Simulation summary

Task: estimate the r2SCAN+rVV10 result for C₁₀H₁₀Cl₂N₂OS [P1̄].
Answer: magnitude of the S quadrupole coupling constant 33.7 MHz and S NQR frequency ν_NQR (highest line) 18.7 MHz

Q: What does r²SCAN give for SrAuZn11 [C2/m]?
A: The unscreened Drude plasma energy is 5.84 eV, the lowest principal unscreened plasma frequency is 4.94 eV, the ħω of the lowest plasmon is 11.53 eV, the −ε_1/ε_2 at 633 nm is 0.66, the solar absorptance of an opaque sample is 24 % and the luminous transmittance of a 10 nm thick film is 16 %.